## Sc6SiGeC2 (Fm-3m), biaxially strained by -1.6% in the (001) plane
HSE results
lowest zone-centre optic mode frequency (negative when imaginary): 82.62 cm-1

## AlRhPd2 (P4/mmm)
PET-OMat-S (machine-learned potential) results
lowest zone-centre optic mode frequency (negative when imaginary): 121.3 cm-1

## orthorhombic bismuth sulfide, uniaxial strain ε = -1.6% along [001]
PET-OMat-S+D3(BJ) (machine-learned potential) results
lowest zone-centre optic mode frequency (negative when imaginary): 35.85 cm-1

## Cu2Ni (P-3m1), uniaxial strain ε = +0.75% along [11-20]
MEAM (force field) results
lowest zone-centre optic mode frequency (negative when imaginary): 101.3 cm-1

## Cu3Au-type InNi3, uniaxial strain ε = +2% along [110]
HSE results
lowest zone-centre optic mode frequency (negative when imaginary): 140.7 cm-1

## NiPtFe (I4mm), under biaxial strain of +2.4% in the (110) plane, other dimensions fixed
r²SCAN results
lowest zone-centre optic mode frequency (negative when imaginary): 106.1 cm-1

## ZnCdMgS3 (P6_3mc)
GGA-PBEsol results
lowest zone-centre optic mode frequency (negative when imaginary): 27.60 cm-1
relative permittivity ε_r (electronic contribution, averaged over directions): 5.426
average lattice thermal conductivity at 300 K: 8.531 W/(m·K)
basal-plane (⊥ c) lattice thermal conductivity at T = 300 K: 9.690 W/(m·K)
phonon thermal conductivity along the c-axis at 300 K: 6.214 W/(m·K)
average lattice thermal conductivity of the isotopically pure crystal at 300 K: 8.816 W/(m·K)

## MoFe3Si2 (P4/mmm)
r²SCAN results
lowest zone-centre optic mode frequency (negative when imaginary): 148.1 cm-1